Calculated properties

We ran PET-MAD-S 1.6 (machine-learned potential) on MoPd5 (Cmmm) (remark: without LO-TO splitting) and found that its top optical phonon is 206 cm⁻¹.
When a neutral Sc vacancy (V_Sc) (15-fold site) in Sc5As3 (scandium arsenide) (P6_3/mcm) (48-atom cell) is calculated with v2-sregTM, the density of states within about 0.4 eV of the Fermi level is 0.766 states/eV per atom.